Simulation summary

Q: What does PBEsol on HSE06 geometries give for the Fe(Ti) defect in anatase TiO₂ (charge +1, spin 3/2, about D2d symmetry, nucleus: Ti with 6 O at 1.91 to 2.01 Å, 3.8 Å from the atom with the most spin, mean of 4 alike) (remark: a lower, rearranged state exists)?
A: The net spin on the atom (in its Voronoi cell) is 0.005 electrons.

Task: estimate the PBEsol at r2SCAN's lattice result for the F(O) defect in monoclinic HfO₂ in P2₁/c, monoclinic (charge -1, at a 3-fold site of O, C1 symmetry, atom: the defect's F, with 3 Hf and 2 O as neighbours).
Answer: single-atom (Einstein) wavenumber (stiffest axis, with all other atoms held) 451 cm-1